Computed values

Ga vacancy with added 2 H near the interface of Si3N4 on the polar faces of Al0.25Ga0.75N, 3.2 Å inside Al₀.₂₅Ga₀.₇₅N from interface 1, where its (0001) metal face meets Si₃N₄
functional: HSE
remark: one site in one model; shallow levels aren't counted
energetically favoured charge state with EF at the top of the Al₀.₂₅Ga₀.₇₅N valence band: 2 e
q(EF = E_CBM), Al₀.₂₅Ga₀.₇₅N: -1 e

V_Ga near the interface of SiO₂ on the polar faces of Al₀.₂₅Ga₀.₇₅N, interface 1 (SiO₂ against metal-polar (0001) Al₀.₂₅Ga₀.₇₅N), 3.2 Å into Al₀.₂₅Ga₀.₇₅N, bonded to 4 N
functional: HSE
remark: one site in one model; shallow levels aren't counted; a broken-symmetry spin state
energetically favoured charge state with EF at the top of the Al₀.₂₅Ga₀.₇₅N valence band: 1 e
q(EF = E_CBM), Al₀.₂₅Ga₀.₇₅N: -3 e